Simulation summary

| compound | case | method | remark | result |
|---|---|---|---|---|
| CH₃CH₂O on F-precovered Mo(110) (10.7 F/nm²) | lateral cell area: 1.12 nm² | rev-vdW-DF2 | the layer has a lower arrangement that the search missed | smallest bond length between O of the adsorbate and Mo of the surface 2.10 Å; C–H bond length in the adsorbate 1.10 Å; internal C-C bond length of the adsorbate 1.51 Å; C–O bond length in the adsorbate 1.48 Å |
| Mo₂N(001) slab (β phase, Mo/N termination) with H₂O adsorbed | - | rev-vdW-DF2 | - | smallest bond length between O of the adsorbate and Mo of the surface 2.29 Å; O–H bond length in the adsorbate 0.98 Å |